Computed values

According to r²SCAN, In (Cmce) has a room-temperature resistivity of 17.8 μΩ-cm. Experiment gives In (I4/mmm) a resistivity of 8.75 μΩ cm (295 K, residual resistivity subtracted).